Simulation summary

We ran PBEsol on Nb2CrFe [P4/mmm] and found that its magnetization M is 0.07 μB per atom.
When gallium niobate [C2/m, monoclinic] (+1.5% biaxial strain in the (010) plane) is calculated with PBEsol, the longest O bond length in the first coordination shell is 2.213 Å and the strain along the (010) plane normal is -1.205 %.